DFT results

crystal & space group & system & method & result \\
\hline
Hf6CN5 & Cmmm & - & PBEsol & density of electronic states g(E) within roughly 0.4 eV on either side of the Fermi level 0.262 states/eV per atom; Hill-averaged shear modulus G$_{H}$ 176.3 GPa; VRH Young's modulus 436.9 GPa; polycrystalline Poisson's ratio ν (Hill average) 0.239; polycrystalline longitudinal sound velocity 6.099 km/s; shear sound speed (polycrystalline) 3.572 km/s \\
Y4RhAl & F-43m & - & PBEsol & density of electronic states g(E) within roughly 0.4 eV on either side of the Fermi level 0.850 states/eV per atom; Hill-averaged shear modulus G$_{H}$ 32.69 GPa; VRH Young's modulus 84.49 GPa; elastic modulus C$_{11}$ 116.3 GPa; elastic modulus C$_{12}$ 43.58 GPa; elastic modulus C$_{44}$ 30.45 GPa \\
V$_{4}$MgO$_{10}$ & Amm2 & - & r2SCAN & density of electronic states g(E) within roughly 0.4 eV on either side of the Fermi level 0.191 states/eV per atom; electron spin polarization in an energy window around E$_{F}$ 94.65 %; maximum atom-resolved spin moment 0.663 Bohr magnetons \\
MgLaPtGe2 & I-4m2 & Co substituting for Pt, 1 in 5 & r2SCAN & density of electronic states g(E) within roughly 0.4 eV on either side of the Fermi level 0.324 states/eV per atom \\
Al$_{3}$Pt$_{2}$ & P$\bar{3}$m1 & indium atom occupying an aluminum lattice site (InAl) (6-fold site), 1 out of 27 & LDA & density of electronic states g(E) within roughly 0.4 eV on either side of the Fermi level 0.197 states/eV per atom \\
MoTiSeTe$_{3}$ & C2/m & - & HSE06 & density of electronic states g(E) within roughly 0.4 eV on either side of the Fermi level 0.366 states/eV per atom \\
Mo$_{3}$TiS$_{7}$Te & P3m1 & - & r2SCAN+rVV10 & density of electronic states g(E) within roughly 0.4 eV on either side of the Fermi level 0.183 states/eV per atom; electron spin polarization in an energy window around E$_{F}$ 34.44 %; maximum atom-resolved spin moment 0.475 Bohr magnetons \\
Sc4IrNi2Cu & R-3m & - & TASK & density of electronic states g(E) within roughly 0.4 eV on either side of the Fermi level 0.517 states/eV per atom \\